Simulation summary

crystal & symmetry & method & result \\
\hline
BaLaTe4 & C2/m & r2SCAN+rVV10 & Ba a-axis RMS displacement at 298 K 0.115 angstrom; rms vibrational amplitude of Ba in the b direction at 298 K 0.108 angstrom; Ba c-axis RMS displacement at 298 K 0.124 angstrom; La a-axis RMS displacement at 298 K 0.111 angstrom; rms vibrational amplitude of La in the b direction at 298 K 0.092 angstrom; La c-axis RMS displacement at 298 K 0.117 angstrom \\
aragonite-type NdBO3 & - & r²SCAN & O a-axis RMS displacement at 298 K 0.094 angstrom; rms vibrational amplitude of O in the b direction at 298 K 0.083 angstrom; O c-axis RMS displacement at 298 K 0.083 angstrom \\
Co6Ba4F19 & C2, #5 & r2SCAN+U & F a-axis RMS displacement at 298 K 0.111 angstrom; rms vibrational amplitude of F in the b direction at 298 K 0.113 angstrom; F c-axis RMS displacement at 298 K 0.110 angstrom \\
Co2O3H3Cl & C2/m, #12 & r2SCAN+U & H a-axis RMS displacement at 298 K 0.179 angstrom; rms vibrational amplitude of H in the b direction at 298 K 0.160 angstrom; H c-axis RMS displacement at 298 K 0.173 angstrom; Cl a-axis RMS displacement at 298 K 0.101 angstrom; rms vibrational amplitude of Cl in the b direction at 298 K 0.116 angstrom; Cl c-axis RMS displacement at 298 K 0.105 angstrom \\
Mn3Pd5 & Cmmm & r²SCAN & Mn a-axis RMS displacement at 298 K 0.078 angstrom; rms vibrational amplitude of Mn in the b direction at 298 K 0.082 angstrom; Mn c-axis RMS displacement at 298 K 0.079 angstrom; Pd a-axis RMS displacement at 298 K 0.078 angstrom; rms vibrational amplitude of Pd in the b direction at 298 K 0.073 angstrom; Pd c-axis RMS displacement at 298 K 0.074 angstrom \\
Co3Ni2O8 & P-1, #2 & r2SCAN+U & O a-axis RMS displacement at 298 K 0.066 angstrom; rms vibrational amplitude of O in the b direction at 298 K 0.068 angstrom; O c-axis RMS displacement at 298 K 0.069 angstrom \\
Zn2GeF8 & C2/m & r²SCAN & F a-axis RMS displacement at 298 K 0.108 angstrom; rms vibrational amplitude of F in the b direction at 298 K 0.114 angstrom; F c-axis RMS displacement at 298 K 0.111 angstrom \\
Mg2AlCr3S8 & R-3m & r²SCAN & S c-axis RMS displacement at 298 K 0.081 angstrom; root-mean-square displacement of sulfur perpendicular to the c axis at 298 K 0.083 angstrom \\